According to SevenNet-l3i5 (machine-learned potential), SiSn (P3m1) has a bulk modulus of 57 GPa.